Simulation summary

compound & case & functional & remark & lower limit of log10 of the uptake rate on H-terminated Si over that on SiO2 (150 °C) & lower limit of log10 of the uptake rate on H-terminated Si over that on SiO2 (250 °C) & lower limit of log10 of the uptake rate on H-terminated Si over that on SiO2 (350 °C) & upper limit of log10 of the uptake rate on H-terminated Si over that on SiO2 (150 °C) & upper limit of log10 of the uptake rate on H-terminated Si over that on SiO2 (250 °C) & upper limit of log10 of the uptake rate on H-terminated Si over that on SiO2 (350 °C) \\
\hline
(100)-oriented Si substrate (2×1, every dimer atom bonded to one H) relative to an amorphous SiO$_{2}$ substrate (4.1 OH/nm²) & initial uptake of (1-ethyl-1,4-cyclohexadiene)(ethylbenzene)ruthenium with no inhibitor, at 10 Pa precursor & transition-state theory on HSE06-D3(BJ)//r²SCAN+rVV10 (no better than guessing on published processes) & r2SCAN+rVV10 missed its lab check on sticking probabilities; first steps on ideal surfaces, not a film's selectivity; one patch of a glass that a learned potential made; the limits are for a further step that takes 1 s or no time; the reference surface relaxed to a lower form; the slab has a lower form; this approach missed its lab check on selectivity; uptake on H-terminated Si is rough; uptake on SiO2 is rough & -5.2 & -5.5 & -5.2 & -0.1 & 2.3 & 2.9 \\